Simulation summary

Bi4Sb2S2Te7 (P1, no. 1), Cd incorporated on the Bi sublattice (site 3 of 4), substituted fraction x = 1/8 by MACE-MPA-0+D3(BJ) (machine-learned potential) → energy of substitution 0.1 eV
Ti3Sn (Pm-3m), Zr substituting for Sn, 1 in 8 by SevenNet-0 (machine-learned potential) → energy of substitution 1.9 eV
InVO4-V, Hg incorporated on the In sublattice, substituted fraction x = 1/4 by r2SCAN → energy of substitution 5.1 eV
Au4Hf2ZrSn4 (Fmm2, no. 42), Bi incorporated on the Sn sublattice (site 1 of 2), substituted fraction x = 1/12 by r2SCAN → energy of substitution 1.1 eV
Zr6C2N (P-31m, no. 162), Nb incorporated on the Zr sublattice, substituted fraction x = 1/18 by HSE06 (remark: doubtful: the cells may differ in a second way, such as a distortion that only some of them made, so their differences needn't come from the stated change) → energy of substitution 0.4 eV
MnFe4 (R-3m, no. 166), Zn incorporated on the Mn sublattice, substituted fraction x = 1/7 by PBEsol → energy of substitution 0.0 eV
CaLaFe2O6 (Pmn2_1, no. 31), Y incorporated on the La sublattice, substituted fraction x = 1/4 by BEEF-vdW (remark: doubtful: it includes the strain energy of another functional's geometry) → energy of substitution 0.2 eV
Lu3Au3Sb4 (I-43d), P substituting for Sb, 1 in 16 by r2SCAN → energy of substitution 0.2 eV